alpha-Al2O3 [R-3c], Hf on Al's site next to Si on Al's site, charge +1, spin 1/2, about C3 symmetry, nucleus: O with 2 Al at 1.80 to 1.81 Å and 1 Hf at 2.04 Å, 2.39 Å from the atom with the most spin, mean of 3 alike / HSE06 hybrid DFT (remark: this charge is never the stable one) / ¹⁷O A-tensor eigenvalue of smallest magnitude: -46.9 MHz / principal component of A(¹⁷O) with the second-largest magnitude: -47.3 MHz / ¹⁷O principal hyperfine coupling constant (largest in magnitude): -98.2 MHz / A_iso^core(¹⁷O): 13.2 MHz